Computed values

| Crystal | Symmetry | Theory | States at the Fermi level [per eV per atom] |
|---|---|---|---|
| tetragonal Mg2Ni2Y | I4/mmm, No. 139 | r2SCAN | 0.62 |
| YCrAl11 | C2/m | r2SCAN | 0.39 |
| Y5Pd4Si6 | Immm | r2SCAN | 0.25 |
| orthorhombic GaGe2Mg6 | Immm, No. 71 | r2SCAN | 0.26 |
| tetragonal AgAsPd2 | P4/mmm, No. 123 | r2SCAN | 0.34 |
| rhombohedral CsI8MnZn2 | R-3, No. 148 | r2SCAN+U+rVV10 | 0.82 |
| orthorhombic La3Pd | Cmcm, No. 63 | r2SCAN | 1.24 |
| Cu2At3 | Imm2 | r2SCAN+rVV10 | 0.73 |
| tetragonal Ir2TaV | P4/mmm, No. 123 | r2SCAN | 0.49 |
| rhombohedral AgAu4Zn10 | R-3m, No. 166 | r2SCAN | 0.30 |
| tetragonal AsMn2O6 | P4_2/mnm, No. 136 | r2SCAN+U | 0.15 |
| hexagonal Pt3Y5 | P6_3/mcm, No. 193 | r2SCAN | 0.90 |
| tetragonal As4Cu4O2Y3 | I4/mmm, No. 139 | r2SCAN | 0.23 |
| orthorhombic MgPd6Sc5 | Immm, No. 71 | r2SCAN | 0.54 |
| Pd8SiTe2 | C2/m | r2SCAN | 0.34 |
| tetragonal Ca2Ni3P4Pt | P-4m2, No. 115 | r2SCAN | 0.49 |
| tetragonal GeRh2Sc | I4/mmm, No. 139 | r2SCAN | 0.25 |
| NiRh3Pt4 | I4/mmm | r2SCAN | 1.22 |
| tetragonal Ba2Ni | P4_2/mnm, No. 136 | r2SCAN | 0.39 |
| monoclinic AsFe2Se3 | Pm, No. 6 | r2SCAN | 0.064 |
| orthorhombic GaMn2Pt5 | Pbam, No. 55 | r2SCAN | 0.36 |
| monoclinic Ga3InSr2 | Cm, No. 8 | r2SCAN | 0.18 |
| tetragonal Ag3AuBa2Bi4 | P-4m2, No. 115 | r2SCAN+rVV10 | 0.34 |
| Y4In3 | R-3 | r2SCAN | 0.74 |
| monoclinic FeNi2 | Cm, No. 8 | r2SCAN | 0.79 |
| CsAgPb2Cl7 | I-4m2 | r2SCAN+rVV10 | 0.30 |
| YThAl6 | P-6m2 | r2SCAN | 0.17 |
| trigonal Ba2CuO6Pt | P-3m1, No. 164 | r2SCAN+U | 0.44 |
| monoclinic Ge2NiPt | P2_1/m, No. 11 | r2SCAN | 0.38 |
| tetragonal BaCGa2Ru2 | P4/mmm, No. 123 | r2SCAN | 0.26 |
| monoclinic CuPd4Ti | C2/m, No. 12 | r2SCAN | 0.42 |
| rhombohedral Co2Fe7Zr3 | R-3m, No. 166 | r2SCAN | 0.76 |